1. Sc2Pd8As (scandium palladium arsenide) [P4/mmm]: DFT-r2SCAN atomic volume 15.9 A^3/atom